DFT results

| formula | symmetry | method | result |
|---|---|---|---|
| Al1 Co1 Zr4 | I422 | r2SCAN meta-GGA | net magnetization 0.034 T; electron spin polarisation at εF -6 % |
| Be1 Co1 H6 Rb2 | P-3m1 | r2SCAN meta-GGA | net magnetization 0.092 T; electron spin polarisation at εF 100 % |
| Np3 O10 Rb4 | I4/mmm | r²SCAN+U | net magnetization 0.20 T; electron spin polarisation at εF 100 % |
| Zr3CoRu2 | P4/mmm | r2SCAN meta-GGA | net magnetization 0.14 T; electron spin polarisation at εF 44 % |
| Mo1 O9 Sr3 Ta2 | P-3m1 | r²SCAN+U | net magnetization 0.12 T; electron spin polarisation at εF -100 % |
| Fe4Ni3 | P6/mmm | r2SCAN meta-GGA | net magnetization 1.94 T; electron spin polarisation at εF -44 % |
| Ca1 Ge2 Ni1 Rh1 | I-4m2 | r2SCAN meta-GGA | net magnetization 0.049 T; electron spin polarisation at εF 0.0 % |
| Hf3CoN | Cmcm | r2SCAN meta-GGA | net magnetization 0.11 T; electron spin polarisation at εF 8 % |
| Cu1 Ni6 S8 | R-3 | r2SCAN meta-GGA | net magnetization 0.12 T; electron spin polarisation at εF 32 % |
| Sc2Ni15Cu2 | R-3m | r2SCAN meta-GGA | net magnetization 0.35 T; electron spin polarisation at εF -67 % |
| C12H12EuNaO12 | C222_1 | r²SCAN+rVV10 | net magnetization 0.18 T |
| KAg2UCl8 | P-1 | r²SCAN+U | net magnetization 0.031 T |
| As1 Li1 Np1 O1 | P4/nmm | r2SCAN meta-GGA | net magnetization 0.53 T; electron spin polarisation at εF 47 % |
| Ir1 O8 Ru3 | Immm | r2SCAN meta-GGA | net magnetization 0.046 T; electron spin polarisation at εF -6 % |
| Zr4CoP | P4/mcc | r2SCAN meta-GGA | net magnetization 0.006 T; electron spin polarisation at εF -1 % |
| As2 Ba2 Fe1 O6 | C2/m | r²SCAN+U | net magnetization 0.23 T |